First-principles data

| Formula | Case | Method | Remark | Result |
|---|---|---|---|---|
| bare Ru(0001) surface | (1,3-cyclohexadiene)(p-cymene)ruthenium adsorbed on a full inhibitor layer of aniline (bound by aniline → C6H6N* + ½ H2; 1.9 per nm²), slab cell with a surface area of 1.57 nm² | r²SCAN+rVV10 | not checked against measurements | adsorption energy for molecular (undissociated) adsorption, negative if favorable -1.20 eV |
| neutral B atom interacting with a neutral V atom in vacuum | lowest state found, referenced to the free atoms | scalar-relativistic ωB97M-V | not checked against measurements | V(r = 0.8 Å) 53.69 eV; V(r = 0.9 Å) 30.52 eV; V(r = 1 Å) 17.18 eV; V(r = 1.1 Å) 9.524 eV; V(r = 1.2 Å) 5.029 eV; V(r = 1.3 Å) 2.281 eV |